Within PBEsol on HSE06 geometries, a Si$_{\mathrm{N}}$-Si$_{\mathrm{N}}$ pair in β-trisilicon tetranitride (charge -1, spin 1/2, on the N site with 3 Si at a mean 1.73 Å and the N site with 3 Si at a mean 1.73 Å, about C1 symmetry, nucleus: Si with 4 N at 1.73 to 1.74 Å, 5.29 Å from the atom with the most spin) (remark: this charge is never the stable one) is found to have a net spin on the atom (in its Voronoi cell) of 0.012 electrons. A La$_{\mathrm{Zr}}$-Ti$_{\mathrm{Zr}}$ pair in monoclinic zirconium(IV) oxide (space group P2$_1$/c, No. 14) (charge 0, spin 1/2, about C1 symmetry, nucleus: Ti with 6 O at 1.85 to 2.14 Å, part of the defect, 2.89 Å from the atom with the most spin) was studied in r2SCAN on HSE06 geometries (remark: a lower, rearranged state exists), where its net spin on the atom (in its Voronoi cell) equals -0.014 electrons. The point defect Pd$_{\mathrm{Sn}}$ in cassiterite (tin(IV) oxide) (charge -1, spin 1/2, about C2h symmetry, nucleus: Sn with 6 O at 2.05 to 2.08 Å, 3.69 Å from the atom with the most spin, mean of 4 alike) was studied in PBEsol on HSE06 geometries, where its net spin on the atom (in its Voronoi cell) equals 0.003 electrons. Within hybrid DFT (HSE06), a N$_{\mathrm{O}}$-Zr$_{\mathrm{Hf}}$ pair in hafnium(IV) oxide (space group Pca2$_1$, No. 29) (charge 0, spin 1/2, on the O site with 3 Hf at a mean 2.10 Å, about C1 symmetry, nucleus: Hf with 1 N at 2.10 Å and 6 O at 2.11 to 2.24 Å, 2.1 Å from the atom with the most spin) (remark: the electron may be partly the host's own) is found to have a net spin on the atom (in its Voronoi cell) of -0.002 electrons, a net s spin on the atom (in its PAW sphere) of -0.001 electrons, a net p spin on the atom (in its PAW sphere) of -0.001 electrons and a net d spin on the atom (in its PAW sphere) of -0.005 electrons. Within hybrid DFT (HSE06), an Al$_{\mathrm{Si}}$-La$_{\mathrm{Hf}}$ pair in hafnon (hafnium(IV) silicate) (charge -1, spin 1/2, about C1 symmetry, nucleus: Si with 4 O at 1.62 to 1.64 Å, 2.95 Å from the atom with the most spin) is found to have a net spin on the atom (in its Voronoi cell) of -0.002 electrons, a net s spin on the atom (in its PAW sphere) of -0.001 electrons and a net p spin on the atom (in its PAW sphere) of -0.001 electrons. The point defect Ga$_{\mathrm{P}}$ in gallium monophosphide (charge -1, spin 1/2, about Cs symmetry, nucleus: Ga with 1 Ga at 2.35 Å and 3 P at 2.37 to 2.38 Å, 2.35 Å from the atom with the most spin) was studied in hybrid DFT (HSE06), where its net spin on the atom (in its Voronoi cell) equals 0.005 electrons, its net s spin on the atom (in its PAW sphere) equals -0.004 electrons, its net p spin on the atom (in its PAW sphere) equals -0.003 electrons and its net d spin on the atom (in its PAW sphere) equals 0.006 electrons. Ru on Si's site in 4H-SiC (space group P63mc) (4H polytype, charge +1, spin 1/2, on the hexagonal site of Si, about C1 symmetry, nucleus: Si with 4 C at 1.87 to 1.91 Å, 3.11 Å from the atom with the most spin) was studied in r2SCAN on HSE06 geometries (remark: sensitive to the k-mesh), where its net spin on the atom (in its Voronoi cell) equals 0.012 electrons. The point defect Nb$_{\mathrm{Al}}$ in sapphire (aluminum(III) oxide) (charge 0, spin 1, about C3 symmetry, nucleus: Al with 6 O at 1.84 to 1.98 Å, 3.57 Å from the atom with the most spin, mean of 3 alike) was studied in PBEsol on HSE06 geometries, where its net spin on the atom (in its Voronoi cell) equals 0.004 electrons.